## zinc-blende AlP, O interstitial
DD-RSH-CAM results
nearest-neighbour distance dNN of O (neighbour: P), charge 0: 1.58 angstrom
nearest-neighbour distance dNN of O (neighbour: Al), charge -2: 1.95 angstrom